With PBEsol, we obtain for Cs$_{5}$AuO$_{2}$Se (P4/mmm) (using the Cs$_{5}$AuO$_{2}$Te cell parameters) a minimum optical phonon frequency ω$_{min}$ at the Γ point (imaginary modes negative) of 23.25 cm-1. With PET-MAD-S 1.6 (machine-learned potential), we obtain for M'-YTaO4 (P2/c) (+4.5% shear strain between [010] and [100]) a minimum optical phonon frequency ω$_{min}$ at the Γ point (imaginary modes negative) of 114.3 cm-1. As measured, SnO2 (rutile, P42/mnm) has an electronic permittivity of 4. As measured, SnO2 (tetragonal, P42/mnm) has a refractive index of 1.996 (at 589 nm). Calculations on SnO$_{2}$ (Ibam) with PBEsol yield a minimum optical phonon frequency ω$_{min}$ at the Γ point (imaginary modes negative) of -89.28 cm-1, an average ε$_{∞}$ of 3.877 and a polarization-averaged long-wavelength refractive index of 1.969. Calculations on GaAlO$_{2}$ (R-3m) with HSE06 yield a minimum optical phonon frequency ω$_{min}$ at the Γ point (imaginary modes negative) of 119.6 cm-1. Calculations on CsLiZrF$_{6}$ (P312) with PBEsol yield a minimum optical phonon frequency ω$_{min}$ at the Γ point (imaginary modes negative) of 46.67 cm-1, an average ε$_{∞}$ of 2.072, a polarization-averaged long-wavelength refractive index of 1.439 and a linear birefringence (e-ray index minus o-ray index) of -0.002. Calculations on BaHgAsH (P4/nmm) (biaxial ε$_{∥}$ = -0.5%, (001) plane) with r2SCAN yield a minimum optical phonon frequency ω$_{min}$ at the Γ point (imaginary modes negative) of -27.96 cm-1. With HSE06+D3, we obtain for BaZnAsI (R-3m) a minimum optical phonon frequency ω$_{min}$ at the Γ point (imaginary modes negative) of 26.22 cm-1. Calculations on Mg$_{6}$LaSc (P4/mmm) with PET-OMat-S (machine-learned potential) yield a minimum optical phonon frequency ω$_{min}$ at the Γ point (imaginary modes negative) of 53.62 cm-1.